First-principles data

amorphous In-Ga-Zn oxide (In:Ga:Zn = 2:1:1), O atom (bonded to 3 In and 1 Ga; 3.41 Å from the defect) at an O vacancy with one H 3.4 Å away (charge -1; as H on metal; the missing O was bonded to 3 In and 1 Zn; the metals nearest to the vacant site are Ga at 1.6 Å, In at 1.7 Å, In at 2.4 Å, Zn at 3.0 Å and In at 3.6 Å) by r2SCAN (remark: not checked against measurements; a learned potential made the glass; metals trap two of the electrons, and in HSE06 such forms are almost never as stable as charge +1; without the cell's charged background, about 0.2 eV higher per unit of positive charge; with the core hole its sign may differ) → initial-state ΔBE(O 1s) vs. the O mean in the defect-free film -0.14 eV, initial-state contribution to the O 1s binding energy shift, referenced to the same atom with no defect present 0.07 eV
twofold-coordinated N with a dangling bond (bonded to two Si) near Si3N4/Al0.25Ga0.75N interfaces on polar Al0.25Ga0.75N faces, 5.3 Å on the a-Si3N4 side of interface 1, Al0.25Ga0.75N(0001) metal face by HSE06 (remark: one site in one model; shallow levels aren't counted) → most stable defect charge state with the Fermi energy at the valence-band maximum of Al0.25Ga0.75N 1 e, thermodynamically stable charge state at EF = E_CBM in Al0.25Ga0.75N -1 e
V_O plus 2 N replacing 2 neighboring O, near the a-Al2O3/a-SiO2 heterointerface, within non-crystalline Al2O3, 0.6 Å from interface no. 1 by HSE06 (remark: one site in one model; a metastable level; a nearby site is lower; a lower state of another sort isn't counted; includes a wider rearrangement of the stack; this method missed its lab check) → +2/+1 CTL referenced to the VBM of amorphous Al2O3 2.87 eV
SiGe etching by aqueous OH⁻ plus N(CH3)4⁺ (cluster Si(OH)3-GeH3, Si-Ge bond broken), 3 additional explicit water molecules, 1 M preassociated etchant, associative pathway by PBE0-D3(BJ)/SMD//B3LYP-D4 (remark: this method missed its lab check) → Gibbs free energy change from the separated reactants to the product complex at 25 °C -100.4 kJ mol⁻¹
amorphous HfO2/amorphous InGaZnO4 heterostructure, Ga atom (bonded to 4 O at 1.82 to 1.88 Å; 2.7 Å from the defect's centre; 5.8 Å into the amorphous InGaZnO4 from the other interface) at an O vacancy (charge +2; 6.5 Å into the amorphous InGaZnO4 from the interface) in a stack by HSE06 ΔSCF (remark: atoms' shifts narrowly missed their lab check; one small model of the interface) → Ga 2p chemical shift from the average binding energy in the bulk-like region of the amorphous InGaZnO4 in the absence of the defect 0.86 eV
a-In–Ga–Zn–O with cation ratio In:Ga:Zn = 3:1:1, O atom (bonded to 2 In, 1 Ga and 1 Zn; 3.00 Å from the defect) at interstitial H (charge +1; as a hydroxyl; nearest metals In at 2.6 Å, Ga at 2.7 Å, In at 2.7 Å, In at 2.9 Å and In at 3.0 Å) by LAK on r²SCAN geometries (remark: such values missed their lab check; a learned potential made the glass) → ¹⁷O C_Q -1.98 MHz
pristine (0001) facet of Ru, ordered monolayer of the carboxylic acid C12H22O2 (R-COOH → RCOO* + ½ H2, R = undec-10-enyl), grafting density 4.54 molecules/nm², 2 per simulation cell by rev-vdW-DF2 (remark: this kind of calculation missed its lab check; such tilts were far too large) → average inclination of the tails to the substrate normal 40.5 °
α-cristobalite SiO2(101) with a single-silanol density of 4.9 nm⁻², band of the rock of CH3 bonded to C (mixed with the Hf-O stretch of O bonded to C and Hf; the 3rd highest in wavenumber of 3 such; one mode per cell) at the reacting site after the step O-HfCl3* + iPrOH → O-HfCl2(OiPr)* + HCl (earlier: HfCl4 binds at O-H and loses Cl as HCl), lateral cell size 1.6 nm² by r²SCAN+rVV10 (remark: the product may have lower forms) → share of the assigned vibration in the band 44 %
CO adsorbed on Al/Ni-terminated NiAl(110) precovered with 12.8 Al per nm², 0.94 nm² cell by rev-vdW-DF2 (remark: the surface itself rearranges) → shortest adsorbate-to-substrate C–Al bond distance 2.03 Å, shortest adsorbate-to-substrate O–Al bond distance 1.80 Å, length of the C–O bond in the adsorbed state 1.40 Å
Si–O bond cleavage in SiF3-OSi(OH)3 (a cluster model of SiO2) by HF2⁻ in aqueous solution, without additional explicit water molecules, etchant 1 mol L⁻¹, associative route by ωB97M-V/C-PCM//B3LYP-D4 (remark: this method missed its lab check; with so few waters the separated reactants lie too high, so the etchant seems too reactive) → Gibbs free energy of the reactant complex relative to the separated reactants at 25 °C -8.6 kJ mol⁻¹, ΔG at 25 °C from the separated reactants to the first transition state (Si–F bond formation with hydrogen transfer) 2.5 kJ mol⁻¹, free-energy difference at 25 °C (first intermediate, an adduct, minus separated reactants) -31.9 kJ mol⁻¹, relative Gibbs energy of TS2 (Si-F formation and H transfer, 25 °C, separated reactants = 0) 27.7 kJ mol⁻¹, ΔG(separated reactants → adduct Int2) at 25 °C -44.8 kJ mol⁻¹, ΔG‡ for Si-O bond cleavage via TS3 measured from the separated reactants at 25 °C -36.2 kJ mol⁻¹
an intermediate of the gas-phase reaction MoH2Cp2 + Si(OCH3)(OSiH3)3 → MoH(OSi(OSiH3)3)Cp2 + CH4, singlet, whose only reacting bonds are the old Mo-H and the new C-H; second reactant: a molecular model of a methoxy group; surface modeled: silica by ωB97X-D3(BJ) → entropy difference ΔS vs. free reactants (298 K, 1 bar) -200.3 J/(mol K), length of the additional Mo-C bond between the two reactants 2.67 Å, Mayer bond order of the additional Mo–C bond between the two reactants 0.38, sum of Hirshfeld charges on the atoms of the first reactant 0.73 e
rutile (titania), O vacancy, total spin moment of 0 μB in the +2 charge state and 1 μB in the +1 charge state by DD-r²SCAN (remark: depends on the cell's size; the host also self-traps holes; such values missed their lab check) → emission bandwidth at 0 K for hole capture by a center of charge +1 0.52 eV
aqueous [TiOCl2(OH)(H2O)2]⁻ + e⁻ = [TiCl2(OH)3(H2O)]²⁻ by ωB97M-V/SMD//B3LYP-D4 with no outer waters and a literature proton hydration energy (remark: this method missed its lab check; the method's mean absolute error on like measurements is 0.49 V) → standard half-cell reduction potential versus SHE -0.80 V
amorphous Si3N4 slab bearing 4.3 NH2 and 4.3 NH per square nanometer of surface, gain peak (mostly the N-H stretch of weakly hydrogen-bonded NH bonded to two Si) in the infrared difference spectrum (after less before, reacting groups only, field normal to the surface, 20 cm-1 line width) of the step N-H* + Hf(NMe2)4 → N-Hf(NMe2)3* + HNMe2, lateral cell size 1.2 nm² by r²SCAN+rVV10 (remark: not checked against measurements; one small patch, and a learned potential made the glass; the product may have lower forms) → IR intensity gained per cell (single-line equivalent at equal height) 15 km/mol
a-InGaO (In:Ga = 2:1), O atom (bonded to 4 In; to 5 In without the defect; 2.76 Å from the defect) at an O vacancy holding one H (charge +1; as H on metal; the missing O was bonded to 4 In; nearest metals In at 2.0 Å, In at 2.2 Å, In at 2.3 Å, In at 2.6 Å and In at 3.6 Å) by HSE06 on r²SCAN geometries (remark: such values missed their lab check; a learned potential made the glass) → ¹⁷O C_Q -2.31 MHz
reaction Si2H6* + Cl* → SiH3SiH2* + HCl* on Co/Si-terminated CoSi(100) precovered with 8.5 Cl per nm², simulation cell of 1.17 nm² in the surface plane by rev-vdW-DF2 (remark: the surface itself rearranges; the layer rearranges into a higher form than its reference, and a lower one may exist) → r(Si···H) of the scissile bond in the transition structure 2.26 Å, H-Cl separation at the saddle point for the nascent bond 1.47 Å, imaginary frequency of the transition state (magnitude, rigid slab) 216 1/cm, q_Bader(ads) at the TS -0.02 e, zero-point energy correction to the forward activation energy -0.07 eV